DFT results

| Formula | System | Theory | Remark | Result |
|---|---|---|---|---|
| Zn2SnO4 (P4122) doped to 3.1×10²¹ cm⁻³ with Mo on the Zn sublattice (12.5% of sites) | periodically repeated neutral dopants, site with 6 O neighbors, r2SCAN lattice constants of the pristine host, no SOC | LAK on r2SCAN geometries | the same calculation in HSE06 missed its lab check | calculated energy gap change of the dopant-free host with an equal number of excess electrons in a homogeneous neutralizing background -0.020 eV; optical bandgap increase of the undoped host with as many excess electrons in a homogeneous neutralizing background 1.897 eV; m*_opt (undoped host + jellium, same electron concentration) 0.571 m_e; unscreened plasma frequency of the undoped host with the same number of electrons in a jellium background 2.73 eV |
| In2O3 (Ia-3) doped on O sites at an atomic ratio I/(I + O) = 4.17% (1.9×10²¹ cm⁻³) | regularly spaced neutral dopants, constrained to the pristine r2SCAN cell, no SO coupling | HSE06 on r2SCAN geometries | this method missed its lab check | calculated energy gap change of the dopant-free host with an equal number of excess electrons in a homogeneous neutralizing background -0.203 eV; optical bandgap increase of the undoped host with as many excess electrons in a homogeneous neutralizing background 1.597 eV; m*_opt (undoped host + jellium, same electron concentration) 0.428 m_e; unscreened plasma frequency of the undoped host with the same number of electrons in a jellium background 2.48 eV |
| fluorine-doped α-Ga2O3 (R-3c), 2.08% O-site substitution, 1.3×10²¹ cm⁻³ | regularly spaced neutral dopants, constrained to the pristine r2SCAN cell, no SO coupling | HSE06 on r2SCAN geometries | this method missed its lab check | calculated energy gap change of the dopant-free host with an equal number of excess electrons in a homogeneous neutralizing background -0.138 eV; m*_opt (undoped host + jellium, same electron concentration) 0.411 m_e; unscreened plasma frequency of the undoped host with the same number of electrons in a jellium background 2.08 eV |
| heavily silicon-doped GaAlAs2 (P-4m2) with 12.5% gallium-site substitution (1.4×10²¹ cm⁻³) | ordered alloy supercell, periodic charge-neutral doping, pristine r2SCAN lattice constants, SOC not included | LAK on r2SCAN geometries | the same calculation in HSE06 missed its lab check | calculated energy gap change of the dopant-free host with an equal number of excess electrons in a homogeneous neutralizing background -0.005 eV |